Cs2Hg3Te4 (space group P42/mcm); r²SCAN; density ρ 6.50 g/cm3